1. monoclinic BiVO4(010) on a rhombohedral Ga2O3(01-12) substrate: r2SCAN+rVV10 work of separation (WoS) 1.77 J m⁻², shortest nearest-neighbour distance across the interface 1.97 Å, interfacial dipole 0.545 eV
2. GaSe(0001) [P-6m2] on a hexagonal ZnS(10-10) [4H polytype] substrate, fit 3: r2SCAN+rVV10 work of separation (WoS) 0.272 J m⁻², shortest nearest-neighbour distance across the interface 2.77 Å, interfacial dipole -0.657 eV
3. cubic CdF2(110) on an orthorhombic Ca2SnO4(101) substrate, fit 2: r2SCAN+rVV10 work of separation (WoS) 1.47 J m⁻², shortest nearest-neighbour distance across the interface 2.17 Å, interfacial dipole 0.139 eV
4. cubic Ar(100) on a tetragonal NdOBr(001) substrate: r2SCAN+rVV10 work of separation (WoS) 0.0987 J m⁻², shortest nearest-neighbour distance across the interface 3.91 Å, interfacial dipole -0.0626 eV
5. Rh(001) on Al-ended LiAlO2(101) (γ-LiAlO2 structure): r2SCAN+rVV10 (remark: this method failed a lab check: a work of adhesion's change between two substrates) interfacial cleavage energy 1.86 J m⁻², adhesion energy W_ad (capped at twice the metal's surface energy) 1.86 J m⁻², Young's contact angle 113 degrees
6. hexagonal WC(10-10) on a hexagonal PtSn(10-10) substrate, fit 2: r2SCAN+rVV10 work of separation (WoS) 1.94 J m⁻², shortest nearest-neighbour distance across the interface 2.13 Å, contact potential difference 0.870 eV
7. P42/mnm MgF2(110) on C2/c Ta2O5(100): r2SCAN+rVV10 work of separation (WoS) 0.914 J m⁻², shortest nearest-neighbour distance across the interface 2.06 Å, interfacial dipole 0.238 eV
8. orthorhombic P2O5(100) on a tetragonal CuAlTe2(110) substrate: r2SCAN+rVV10 work of separation (WoS) 0.0928 J m⁻², shortest nearest-neighbour distance across the interface 2.02 Å, interfacial dipole -0.963 eV